First-principles data

We ran PBEsol on As substituting for Cu in Cu2CdSiSe4 [Pmn21] (1 in 8) and found that its substitution energy is 2.05 eV.
In the lab, undoped ZrO2 (tetragonal, P42/nmc) shows a band gap of 5.8 eV. We ran HSE06 on Rh substituting for Zr in ZrO2 [P42/nmc] (1 in 16) and found that its computed widest gap near the Fermi level is 2.398 eV, its computed gap between filled and empty levels is 2.398 eV, its net spin moment of the cell is 1 μB and its largest spin moment on one atom is 0.640 μB.
When a Fe substitutional on Mo in MoNi<sub>5</sub> [No. 216] (1/4 substitution) is calculated with LDA, the density of states within about 0.4 eV of the Fermi level is 1.088 states/eV per atom, the spin polarisation near the Fermi level is -4.15 %, the net spin moment of the cell is 5.162 μB and the largest spin moment on one atom is 3.061 μB.
We ran HSEsol on a (101)-oriented surface of MgScNi [No. 123] (9.1-Å-thick slab) and found that its density of states within about 0.2 eV of the Fermi level is 0.542 states/eV per atom.
When a neutral Sc vacancy in ScFeGe [P4/nmm] (24-atom cell) is calculated with r2SCAN+rVV10, the density of states within about 0.4 eV of the Fermi level is 0.538 states/eV per atom, the spin polarisation near the Fermi level is -20.38 %, the net spin moment of the cell is 22.87 μB and the largest spin moment on one atom is 2.893 μB.
We ran optPBE-vdW on an As substitutional on Se in Cd<sub>3</sub>ZnS<sub>2</sub>Se<sub>2</sub> [No. 35] (1/8 substitution) (remark: doubtful: it includes the strain energy of another functional's geometry) and found that its substitution energy is 2.06 eV.
When Pd substituting for Ni (site 1 of 4) in MgSc3Ni8 [Cm] (1 in 24) is calculated with PBEsol, the density of states within about 0.4 eV of the Fermi level is 0.837 states/eV per atom.
When a sheet of InSb5Te9 [Cm] (1 layer) is calculated with MACE-MPA-0 (machine-learned potential) (remark: doubtful: it includes the strain energy of another functional's geometry), the formation energy is -0.16 eV/atom.
When the (100) surface of Ca2Ni2GaC [Immm] (8.0 Å film) is calculated with r2SCAN+rVV10, the work function is 3.63 eV.
When a neutral O vacancy defect in K<sub>2</sub>H<sub>2</sub>MnOF<sub>5</sub> [No. 11] (periodic cell with 44 atoms) is calculated with HSE06 (remark: not the ground state; doubtful), the computed widest gap near the Fermi level is 3.162 eV.
We ran HISS on a Cu substitutional on Ag (12-fold site) in Sr<sub>2</sub>Pt<sub>5</sub>Ag<sub>5</sub> [No. 47] (1/10 substitution) and found that its density of states within about 0.4 eV of the Fermi level is 0.253 states/eV per atom.
When a Ga substitutional on Sn (site 1 of 2) in HfSn<sub>2</sub>Pt<sub>2</sub>S<sub>10</sub> [No. 156] (1/6 substitution) is calculated with rVV10, the substitution energy is 0.31 eV.
We ran r2SCAN+SOC on a neutral Hf-on-Zr antisite (site 2 of 3) in HfZrCN [P3m1] (36-atom cell) and found that its density of states within about 0.4 eV of the Fermi level is 0.216 states/eV per atom.
When TaGeSb [No. 129] is calculated with r2SCAN+SOC (remark: doubtful: it includes the strain energy of another functional's geometry), the formation energy is -0.20 eV/atom.
When a neutral Ge antisite on the Rh site in SrRhIrGe<sub>2</sub> [No. 119] (periodic cell with 25 atoms) is calculated with rSCAN, the density of states within about 0.4 eV of the Fermi level is 0.358 states/eV per atom.
We ran mBEEF on a neutral Al vacancy defect in AlB<sub>4</sub>N<sub>5</sub> [No. 44] (periodic cell with 50 atoms) and found that its computed widest gap near the Fermi level is 2.866 eV and its computed gap between filled and empty levels is 0.386 eV.
When Zr substituting for Y in YScAl2N4 [R3m] (1 in 4) is calculated with r2SCAN, the substitution energy is -0.62 eV.
We ran r2SCAN on a (010)-oriented surface of SrMgAu [No. 62] (4.5-Å-thick slab) and found that its mean distance to the nearest neighbour is 2.827 Å, its distance between the film's outermost nuclei is 3.308 Å and its shortest distance between two atoms is 2.696 Å.
We ran r2SCAN on a Ni substitutional on Fe in Y<sub>2</sub>FeZnC [No. 123] (1/6 substitution) and found that its substitution energy is -0.67 eV.
We ran r2SCAN on a (110)-oriented surface of SrCa<sub>4</sub>Mg [No. 123] (8.5-Å-thick slab) and found that its mean distance to the nearest neighbour is 3.629 Å, its distance between the film's outermost nuclei is 6.138 Å and its shortest distance between two atoms is 3.351 Å.
When a Cl substitutional on S (site 1 of 2) in Zr<sub>6</sub>B<sub>2</sub>CS<sub>3</sub> [No. 2] (1/9 substitution) is calculated with PBEsol, the substitution energy is 0.95 eV.
We ran MACE-MPA-0 (machine-learned potential) on a Cl substitutional on S (site 3 of 3) in HfZrS<sub>3</sub>Te [No. 164] (1/18 substitution) (remark: doubtful: it includes the strain energy of another functional's geometry) and found that its substitution energy is -0.28 eV.
When Pd<sub>3</sub>Cu<sub>2</sub>Au<sub>3</sub> [No. 38] is calculated with HSE06 (remark: doubtful: it includes the strain energy of another functional's geometry), the energy of mixing from Pd3Cu5 and Pd3Au5 in the Cmmm structure is -12.25 meV/atom.
We ran LDA on a neutral Zn antisite on the Ir site in Sc<sub>4</sub>IrNi<sub>2</sub>Zn [No. 166] (periodic cell with 32 atoms) and found that its density of states within about 0.4 eV of the Fermi level is 0.712 states/eV per atom.
When a P substitutional on S (next to 1 Hf and 2 Sn) in a sheet of HfSnS<sub>4</sub> (P doping level: 6.25%) is calculated with HISS (remark: doubtful), the ionization potential is 7.43 eV.
We ran r2SCAN on Rb2SrZn2S4 [C2/m] and found that its formation energy is -1.46 eV/atom.
We ran vdW-DF on Al<sub>5</sub>As<sub>3</sub>Se<sub>3</sub> [No. 6] and found that its computed widest gap near the Fermi level is 1.516 eV and its computed gap between filled and empty levels is 1.516 eV.
When a sheet of VPtS<sub>4</sub> [No. 12] (2-layer stack) is calculated with r2SCAN+rVV10, the cleavage energy is 0.40 J/m2.
When a (100)-oriented surface of ScIn<sub>3</sub>GaN<sub>5</sub> [No. 44] (5.2-Å-thick slab) is calculated with r2SCAN (remark: doubtful: the cells may differ in a second way, such as a distortion that only some of them made, so their differences needn't come from the stated change), the ionization potential is 4.44 eV.
We ran r2SCAN+rVV10 on a sheet of FeNb<sub>2</sub>S<sub>6</sub> and found that its work function is 5.63 eV.
When a neutral Sb vacancy (site 1 of 4) in InAlAsSb [Cm] (32-atom cell, from the pure elements) is calculated with PBEsol, the formation energy is 2.54 eV.
We ran PBEsol on the (11-20) surface of Nb4W2Mo3 [P-3m1] (4.5 Å film) and found that its work function is 4.49 eV.